DFT results

When Cs2HfCl4Br2 (C2/m) is calculated with GGA-PBEsol (remark: doubtful), the CBM effective mass is 1.87 mₑ. When the (001) surface of θ-CuGa2 (P4/mmm) (17.3 Å film) is calculated with HSE, the vacuum work function is 4.72 eV. When S_Te (site 1 of 2) in TiTe2 (P63mc) (1 in 16) is calculated with HSE06+D3(BJ), the average DOS within approximately ±0.4 eV of the Fermi level is 0.286 states/eV per atom. We ran HISS on Sc5TiIn6(001) (Immm) (19.9 Å film) and found that its average DOS within approximately ±0.2 eV of the Fermi level is 0.359 states/eV per atom, its spin polarisation in the vicinity of the Fermi level is 10.09 % and its maximum site-projected spin moment is 1.679 μ_B. When In3N2P(100) (Imm2) (7.4 Å film) is calculated with GGA-PBEsol, the electron affinity (EA) is 4.48 eV. We ran GGA-PBEsol on Mg2In5Bi(100) (Pbam) (16.9 Å film) (remark: doubtful: the cells may differ in a second way, such as a distortion that only some of them made, so their differences needn't come from the stated change) and found that its surface energy γ is 0.49 J/m2. We ran BEEF-vdW on ScNiSn(10-10) (P-62m) (18.5 Å film) and found that its vacuum work function is 3.87 eV. When La3B2N4(100) (Immm) (7.2 Å film) is calculated with HSEsol+SOC, the calculated E_g is 0.00 eV. When M'-type YbTaO4(010) (10.7 Å film) is calculated with OFR2 (remark: doubtful: it includes the strain energy of another functional's geometry), the surface energy γ is 0.85 J/m2. We ran GGA-PBEsol on AgZnPS4 (I-4) and found that its average high-frequency dielectric constant is 6.205, its directionally averaged long-wavelength refractive index is 2.491 and its signed birefringence (n_ε − n_ω) is 0.036. When neutral Rb_i in Rb3RhF6 (P-1) (30-atom cell, from the pure elements) is calculated with r²SCAN, the E_form is -0.53 eV. When MoPd2(0001) (R-3m) (20.2 Å film) is calculated with BLYP, the average DOS within approximately ±0.2 eV of the Fermi level is 1.093 states/eV per atom. We ran PET-OMat-S (machine-learned potential) on Ag2ZnSnS4 (Pmc21) and found that its formation energy per atom is -0.36 eV/atom. When ordered In0.5Al0.5P0.5Sb0.5(11-20) (R3m) (8.4 Å film) is calculated with HSE (remark: doubtful: it includes the strain energy of another functional's geometry), the surface energy γ is 0.33 J/m2. When the (11-20) surface of SrCaPtAl (R3m) (12.9 Å film) is calculated with r²SCAN, the surface energy γ is 0.76 J/m2. We ran r²SCAN on Sr3Ag9In2 (C2/m) and found that its length of lattice vector a is 14.97 Å, its b-axis lattice constant is 9.695 Å and its cell parameter along the c axis is 4.768 Å. We ran r²SCAN on perovskite LuGaO3(001) (Pnma) (10.3 Å film) and found that its surface energy γ is 1.67 J/m2. We ran TM on AuAg5 (P4/mmm) and found that its calculated E_g is 0.00 eV. We ran HSE on LuTlS2 (R-3m) and found that its V/N is 25.5 A^3/atom. When the (001) surface of CoPd2 (Immm) (16.2 Å film) is calculated with BLYP, the vacuum work function is 4.20 eV. We ran HISS on Au5Ag2Cu(100) (I4/mmm) (6.0 Å film) and found that its vacuum work function is 4.68 eV. We ran HSE on Sr2BiSbO4BrCl (Pm) and found that its mean interatomic distance between antimony and its 4 nearest neighbouring atoms is 2.117 Å and its mean interatomic distance between bismuth and its 4 nearest neighbouring atoms is 2.203 Å. When NiPt(11-20) (P3m1) (8.0 Å film) is calculated with LDA (remark: doubtful: it includes the strain energy of another functional's geometry), the surface energy γ is 2.81 J/m2. When Y2Pd2In(100) (P4/mbm) (7.7 Å film) is calculated with optB86b-vdW (remark: doubtful: it includes the strain energy of another functional's geometry), the surface energy γ is 1.53 J/m2.